Ti₃Si (P4₂/n, no. 86), partner: Zn(0001) by r2SCAN meta-GGA => W_adh with Zn(0001) (DFT, r²SCAN) 2.92 J m-2
Ni3Si (Pm-3m), partner: Zn(0001), face: (1 0 0) by r2SCAN meta-GGA => W_adh with Zn(0001) (DFT, r²SCAN) 3.18 J m-2, wetting ratio Wad/2γ with Zn(0001) (r²SCAN) 4.08
Ta₇C₃ (P6₃, no. 173), partner: Zn(0001), face: (0 0 1) by r2SCAN meta-GGA => W_adh with Zn(0001) (DFT, r²SCAN) 3.25 J m-2
Ti₇C₃ (R-3m, no. 166), partner: Zn(0001) by r2SCAN meta-GGA => W_adh with Zn(0001) (DFT, r²SCAN) 2.47 J m-2, wetting ratio Wad/2γ with Zn(0001) (r²SCAN) 3.17
W₇C₃ (P6₃, no. 173), partner: Zn(0001) by r2SCAN meta-GGA => W_adh with Zn(0001) (DFT, r²SCAN) 2.77 J m-2, wetting ratio Wad/2γ with Zn(0001) (r²SCAN) 3.56, r2SCAN interface energy with Zn(0001) 1.21 J m-2